| Formula | Symmetry | System | Method | Remark | Result |
|---|---|---|---|---|---|
| orthorhombic In5Pd2Ba | Immm, no. 71 | - | r2SCAN meta-GGA | - | volume 25 Å³/atom |
| 1T-vanadium disulfide | - | at 6 GPa | r2SCAN meta-GGA | - | density of states within about 0.2 eV of the Fermi level 0.665 states/eV per atom; mean Fermi velocity 3.502 10⁵ m/s |
| monoclinic HgCd3Se4 | Pm, no. 6 | -3.6% biaxial strain in the (100) plane, other dimensions held | r2SCAN meta-GGA | - | calculated smallest direct gap 0.631 eV |
| tetragonal Zn2Pt3V | P4/mmm, no. 123 | +0.8% biaxial strain in the (001) plane | OFR2 | - | density of states within about 0.2 eV of the Fermi level 0.541 states/eV per atom |
| monoclinic Au5Cr | C2/m, no. 12 | -2% uniaxial strain along [001] | DFT (PBEsol) | - | lattice constant a 4.985 Å; lattice constant b 8.610 Å; lattice constant c 4.863 Å; density 17.39 g/cm³; mean distance to the nearest neighbour 2.814 Å; shortest distance from Au to its first shell of neighbours 2.796 Å |
| cubic PdTa | Pm-3m, no. 221 | - | EAM (force field) | without LO-TO splitting | top optical phonon 165 cm-1 |
| SrCaCoMoO6 | P42/m | - | GAM | doubtful: it includes the strain energy of another functional's geometry | energy of formation -1.8 eV/atom |
| Ta2Nb2SiC2 | R3m | R3m order with 21% unlike pairs | r2SCAN meta-GGA | - | density of states within about 0.4 eV of the Fermi level 0.561 states/eV per atom; energy relative to the R3m order with 43% unlike pairs -20.17 meV/atom |
| triclinic C26H8Cl2F14N2O4 | P-1, no. 2 | - | r2SCAN+D3(BJ) | - | shear modulus (Hill average) 3.01 GPa; Young's modulus (Hill average) 8.18 GPa; Poisson's ratio (Hill average) 0.358 |
| tetragonal Ir5Ag2 | I4/mmm, no. 139 | - | PET-OMat-S (machine-learned potential) | - | lowest optical phonon at the zone centre (negative if imaginary) 56.60 cm⁻¹ |
| CsK2RhO2 | I4/mmm | +3% biaxial strain in the (001) plane, other dimensions held | r2SCAN meta-GGA | - | largest spin moment on one atom 1.402 μB; energy relative to the unstrained cell 7.618 meV/atom; mean in-plane stress, positive in tension 1.756 GPa |
| HfZr3S3Se5 | Cm | - | r2SCAN+D3(BJ) | - | volume 24 Å³/atom |
| tetragonal Ga2CuIr2CrTi2 | P-4m2, no. 115 | P-4m2 order with 33% unlike pairs | DFT (PBEsol) | - | volume 14 Å³/atom |
| orthorhombic V5C6 | Cmmm, no. 65 | on the lattice of V5B6 | SOGGA | - | density of states within about 0.4 eV of the Fermi level 0.558 states/eV per atom |
| orthorhombic AgTl2Sb | Amm2, no. 38 | - | DFT (PBEsol) | - | density 9.572 g/cm³; mean distance to the nearest neighbour 2.844 Å; lattice constant a 4.681 Å; lattice constant b 5.845 Å; lattice constant c 8.096 Å; mean distance from the Tl site to its first shell of neighbours 3.287 Å |
| tetragonal AgPt6Fe | P4/mmm, no. 123 | - | EAM (force field) | - | elastic constant C44 86.83 GPa; Poisson's ratio (Hill average) 0.380; longitudinal speed of sound in a polycrystal 4.303 km/s; transverse speed of sound in a polycrystal 1.895 km/s; elastic Debye temperature 261.2 K |